[GGA-PBEsol] gray antimony (Sb), biaxially strained by +0.75% in the (0001) plane: strain along the (0001) plane normal = -0.800 %
[PBE+D3(BJ)] Se in P3121, +1.5% biaxial strain in the (0001) plane: strain along the (0001) plane normal = -0.784 %
[GGA-PBE] rhombohedral magnesium silicon nitride (MgSiN2) in R3m, biaxially strained by +1.5% in the (0001) plane: strain along the (0001) plane normal = -0.493 %
[GGA-PBEsol] 4H-zinc sulfide, biaxially strained by -0.75% in the (0001) plane: strain along the (0001) plane normal = 0.486 %
[rev-vdW-DF2] trigonal ScGe2SbTe5 in P3m1, biaxially strained by -1.5% in the (0001) plane: strain along the (0001) plane normal = 1.208 %
[GGA-PBEsol] rhombohedral Al4HfZrC5 in R3m, biaxially strained by -2% in the (0001) plane: strain along the (0001) plane normal = 0.914 %
[GGA-PBEsol] trigonal ordered ZnS0.5Se0.5 in P3m1, biaxially strained by +1.2% in the (0001) plane: strain along the (0001) plane normal = -0.761 %
[GGA-PBE] rhombohedral Si5P6O25 in R-3, biaxially strained by +1.2% in the (0001) plane: strain along the (0001) plane normal = -0.727 %
[GGA-PBEsol] LaLuO3 in P3m1, -0.8% biaxial strain in the (0001) plane: strain along the (0001) plane normal = 0.918 %
[GGA-PBEsol] SiSe2 in P3121, -0.5% biaxial strain in the (0001) plane: strain along the (0001) plane normal = 0.098 %
[GGA-PBEsol] hexagonal InFeO3 in P63/mmc, biaxially strained by -3% in the (0001) plane: strain along the (0001) plane normal = 2.699 %
[GGA-PBEsol] rhombohedral ordered In0.4Ga0.2Al0.4N in R3m, biaxially strained by +1.2% in the (0001) plane: strain along the (0001) plane normal = -0.590 %
[GGA-PBEsol] hexagonal NbW4MoC6 in P-6m2, biaxially strained by -3% in the (0001) plane: strain along the (0001) plane normal = 1.237 %
[r²SCAN] K6ZnSe4 in P63mc, -0.75% biaxial strain in the (0001) plane: strain along the (0001) plane normal = 0.799 %
[LDA] CaZrO3 in P3m1, -2% biaxial strain in the (0001) plane: strain along the (0001) plane normal = 2.228 %
[PBE+D3(BJ)] trigonal TaTi3Se8 in P-3m1, biaxially strained by +3.6% in the (0001) plane: strain along the (0001) plane normal = -1.745 %